Simulation summary

HoCrTeO6 (space group P-31c) was studied in r2SCAN+U, where its volume equals 12 A^3/atom.